{"formula": "HfZrI6", "sg": "P-62m", "xc": "r2SCAN+rVV10", "net magnetic moment μ [Bohr magnetons per atom]": 0.0}
{"formula": "K2O", "sg": "P2_1/c", "xc": "r2SCAN meta-GGA", "crystal density [g/cm³]": 2.35, "cohesion energy [eV atom⁻¹]": 2.64, "measured": "K2O (CaF2 type, Fm-3m): density 2.32 g/cm³; K2O (Fm-3m): cohesive energy 189.2 kcal/mol, or 2.735 eV per atom (atomization energy per formula unit)"}
{"formula": "TlSn2SbO8", "sg": "Imm2", "xc": "r2SCAN+rVV10", "net magnetic moment μ [Bohr magnetons per atom]": 0.0}
{"formula": "NaCoCrF6", "sg": "Pc", "xc": "GGA-PBE", "maximum local magnetic moment [μ_B]": 2.54, "magnetisation μ_0M [T]": 0.00, "energetic preference for ferromagnetism over the lowest-lying alternative ordering [meV per magnetic atom]": -20.5}
{"formula": "BaCd2", "sg": "Imma", "xc": "r2SCAN meta-GGA", "crystal density [g/cm³]": 6.30, "cohesion energy [eV atom⁻¹]": 1.77, "density of states at the Fermi level [per eV per atom]": 0.58}
{"formula": "Ba3Si4B4O17", "sg": "P1", "xc": "an estimate of Eu²⁺'s light (r2SCAN+U ΔSCF and a learned potential's force constants, scaled to measurement)", "estimated E_em(Eu²⁺, 5d → 4f) [eV]": 2.61}
{"formula": "CoPt3Sn2Se12", "sg": "P2/m", "xc": "r2SCAN+rVV10", "volume [Å³ per atom]": 22}
{"formula": "WC-type ZrTe", "xc": "r2SCAN meta-GGA", "ΔE_f [eV atom⁻¹]": -1.0}
{"formula": "LiBO2", "sg": "Pna2_1", "xc": "PBEsol, harmonic", "lowest Γ-point optical phonon frequency (PBEsol, negative if imaginary) [cm-1]": 243, "highest Γ-point phonon frequency without LO-TO splitting (PBEsol) [cm-1]": 1108, "PBEsol frequency of the softest cell-doubling mode (negative values denote imaginary modes) [cm-1]": 154, "GGA-PBEsol frequency of the leading phonon instability (negative, 0 if absent) [cm-1]": 0, "maximum phonon frequency (PBEsol) [cm-1]": 1201, "⟨ω_ph⟩ from PBEsol [cm-1]": 604}
{"formula": "corundum-type Mg4Ta2O9", "sg": "P-3c1", "xc": "DD-r2SCANH with spin-orbit coupling", "theoretical bandgap [eV]": 7.3}
{"formula": "HF", "sg": "Cmc2_1", "xc": "GGA-PBE", "volume [Å³ per atom]": 12}
{"formula": "MnPt(CN)3", "sg": "C2/m", "xc": "GGA-PBEsol", "maximum local magnetic moment [μ_B]": 3.68, "magnetisation μ_0M [T]": 0.00, "energetic preference for ferromagnetism over the lowest-lying alternative ordering [meV per magnetic atom]": -96}
{"formula": "TaIrSi", "sg": "Pnma", "xc": "r2SCAN meta-GGA", "crystal density [g/cm³]": 15.14, "cohesion energy [eV atom⁻¹]": 7.46, "density of states at the Fermi level [per eV per atom]": 0.172}
{"formula": "Mo2CdAs2", "sg": "R-3", "xc": "r2SCAN+rVV10", "ΔE_f [eV atom⁻¹]": -0.1}
{"formula": "Ba2IBrF2", "sg": "P4/nmm", "xc": "r2SCAN meta-GGA", "net magnetic moment μ [Bohr magnetons per atom]": 0.0}
{"formula": "CsAgO2", "sg": "Cmcm", "xc": "r2SCAN meta-GGA", "crystal density [g/cm³]": 4.65, "E_hull (compound itself excluded from the hull) [meV per atom]": -28}
{"formula": "KSbF6", "sg": "P-31c", "xc": "DD-r2SCANH with spin-orbit coupling", "theoretical bandgap [eV]": 12.9}
{"formula": "CrNiRh", "sg": "P4mm", "xc": "r2SCAN meta-GGA", "ΔE_f [eV atom⁻¹]": 0.0}
{"formula": "La2CuAuSe4", "sg": "P2/c", "xc": "r2SCAN+rVV10", "ΔE_f [eV atom⁻¹]": -1.5}
{"formula": "CsMgBi", "sg": "P6_3/mmc", "xc": "r2SCAN+rVV10", "volume [Å³ per atom]": 42}
{"formula": "YFeBr", "sg": "P-3m1", "xc": "r2SCAN+rVV10", "E_exf per unit area [meV Å⁻²]": 14.4}
{"formula": "K2NaInSb2", "sg": "Ibam", "xc": "GGA-PBE", "crystal density [g/cm³]": 3.58, "E_hull (compound itself excluded from the hull) [meV per atom]": 13, "cohesion energy [eV atom⁻¹]": 2.22, "measured": "K2NaInSb2 (phase not stated): density 3.784 g/cm³ (calculated from X-ray cell)"}
{"formula": "K2CrCl4F2", "sg": "C2/m", "xc": "r2SCAN+U", "current spin polarization along the optimal direction [%]": 0.0, "max. AM spin splitting [eV]": 0.00, "mean altermagnetic band splitting [eV]": 0.000}
{"formula": "Cs2TiBi2", "sg": "Ibam", "xc": "GGA-PBE", "ΔE_f [eV atom⁻¹]": -0.3}